Simulation summary

Formula & Symmetry & Case & Method & Remark & Result \\
\hline
Ti_Ni substitution at the Σ3 (112)[11̄0] STGB in CsCl-type NiAl & - & solute coverage 4.98 atoms/nm² & PBEsol + Landauer transport & the same calculation in r2SCAN missed its lab check on pure metals' clean boundaries; may not be converged & additional specific resistance due to the solute 1.08 fΩ m²; AR 1.36 fΩ m²; average electron reflection coefficient 58.9 %; Landauer–Büttiker conductance per unit area 0.4320 ×10¹⁵ S/m² \\
N_O defect in a-In-Ga-O (In/Ga = 3/1) & - & site-averaged, Fermi level at the conduction band minimum (n-type limit), ½N₂ and ½O₂ references & DD-PBE0 & a learned potential made the glass; not checked against measurements, and a related check on crystals missed; a single hole may be bound too weakly & defect formation energy E^f[X^q] for q = 0 4.77 eV \\
gas-phase dissociative electron attachment e⁻ + InMe2(acac) → InMe2⁻ + acac & - & acac: acetylacetonato & PBE0-D3(BJ)//ωB97X-D3(BJ) & not checked against measurements & Eth (thermochemical, 0 K) 2.83 eV \\
intermetallic Au₂InGa₂ & P6₃/mmc, no. 194 & monocrystalline, zero surface specularity, mean over crystallographic orientations & r2SCAN + spin-orbit coupling + a Boltzmann size-effect model & not checked against measurements; its bulk resistivity comes from a calculation that missed its lab check & resistivity of a 5 nm wide square wire at 295 K 45.8 μΩ-cm; resistivity of a 10 nm wide square wire at 295 K 30.3 μΩ-cm; resistivity of a 20 nm wide square wire at 295 K 22.4 μΩ-cm; resistivity of a 50 nm wide square wire at 295 K 17.8 μΩ-cm \\
gas-phase fragmentation of the AsO₂F⁻ anion to O⁻ and neutral AsOF & - & - & ωB97M-V//ωB97X-D3(BJ) & not checked against measurements & dissociation energy at 0 K 4.00 eV \\
reaction Al(N(CH3)2)2(Cp)* → Al(N(CH3)2)(Cp)* + N(CH3)2* on Al-terminated θ-CuAl2(001) & - & - & harmonic transition-state theory on optB88-vdW//rev-vdW-DF2 & the same calculation in rev-vdW-DF2 missed its lab check on barriers & log10 kf(200 °C) in s⁻¹ 7.0; log10 kf(300 °C) in s⁻¹ 8.1; log10 kf(400 °C) in s⁻¹ 8.9; log10 of the site-normalized backward rate constant in s⁻¹ at unit coverages, 300 °C 6.3; log10 of the reaction probability per incident gas molecule at 300 °C 0.0 \\
aqueous half-reaction [Co(NH3)3(H2O)3]³⁺ + e⁻ ⇌ [Co(NH3)3(H2O)3]²⁺ & - & - & PBE0-D3(BJ)/SMD//B3LYP-D4 with no outer waters and a literature proton hydration energy & the same calculation in ωB97M-V/SMD missed its lab check; the method's mean absolute error on like measurements is 0.38 V; a species may have a lower form & standard electrode potential relative to the standard hydrogen electrode (SHE) 1.56 V \\
gas-phase dissociation MoCl5(SMe2) → MoCl4(SMe2) + Cl & - & - & PBE0-D3(BJ)//ωB97X-D3(BJ) & not checked against measurements & D_0 1.75 eV \\
pristine Ru(0001) compared to a-SiO₂ with a surface OH density of 4.1 per nm² & - & initial uptake of tricarbonyl(2,3-dimethylbutadiene)ruthenium after the inhibitor (dimethylamino)trimethylsilane (100 Pa; a full layer wherever it stays), partial pressure of the precursor: 10 Pa & transition-state theory on optB88-vdW//r2SCAN+rVV10 (no better than guessing on published processes) & r2SCAN+rVV10 missed its lab check on sticking probabilities; first steps on ideal surfaces, not a film's selectivity; one patch of a glass that a learned potential made; the slab has a lower form; this approach missed its lab check on selectivity; uptake on Ru(0001) is rough; uptake on SiO2 is rough & orders of magnitude by which uptake on Ru(0001) is faster than on SiO₂ at 150 °C 29.3; orders of magnitude by which uptake on Ru(0001) is faster than on SiO₂ at 250 °C 23.9 \\
reaction 3 AlH3(N(CH3)3)(g) + Ni(CO)4(g) → NiAl3(s) + 3 N(CH3)3(g) + 4 CO(g) + 9/2 H2(g) & - & - & ωB97M(2) with measured sublimation enthalpies and rev-vdW-DF2's formation energy of the solid & the same calculation in ωB97M-V missed its lab check & ΔHr at 298 K 2.87 eV \\
aluminum and silicon co-doped monoclinic HfO₂ (P21/c) on 6.25% and 3.12% of cation sites respectively, with 1.56% of O sites vacant for charge compensation & - & zero stress, one Hf₂₉Al₂SiO₆₃ special quasirandom structure (SQS) & r2SCAN+rVV10 & - & monoclinic β angle 99.2 degrees; volume/cation 33.99 Å^3 \\
Σ5 (310)[001] symmetric tilt grain boundary in rock-salt TaC & - & - & r2SCAN + Landauer transport & this method missed its lab check on pure metals' clean boundaries; may not be converged & AR 3.62 fΩ m²; average electron reflection coefficient 78.6 %; Landauer–Büttiker conductance per unit area 0.2170 ×10¹⁵ S/m² \\
Ru(EtCp) adsorbed on Ru(0001) & - & - & rev-vdW-DF2 & this method missed its lab check & formation energy with Ru(s), CH₄(g) and H₂(g) as reference states 5.88 eV \\
H⁻ formation from gaseous IrO₂H by electron-induced ion-pair dissociation, leaving IrO₂⁺ & - & - & CCSD(T)//ωB97X-D3(BJ) & not checked against measurements; some of this molecule's thresholds have a large triples correction & Eth (thermochemical, 0 K) 13.15 eV \\
wurtzite AlN with 25% Be and 25% Ge on the cation sublattice & - & fully relaxed, single Al₂₄Be₁₂Ge₁₂N₄₈ SQS, single domain & DFT-PBEsol & not checked against measurements & second-order elastic constant C11 367 GPa; second-order elastic constant C12 119 GPa; second-order elastic constant C13 93 GPa; second-order elastic constant C33 377 GPa; second-order elastic constant C44 108 GPa \\
the reaction Rh(acac)(cod)* → Rh(cyclo[CH2CH2CHCHCH2CHCHCH])(acac)* + H* on Rh(111) precovered with 10.2 H per nm² & - & 1.57 nm² cell, acac: acetylacetonate, cod: 1,5-cyclooctadiene & harmonic transition-state theory on RPBE//rev-vdW-DF2 & may be too fast, as any rise to the separated fragments isn't counted; the reactant is unbound in this method, so this means little & log10 kf(200 °C) in s⁻¹ 0.9; log10 kf(300 °C) in s⁻¹ 2.9; log10 kf(400 °C) in s⁻¹ 4.4 \\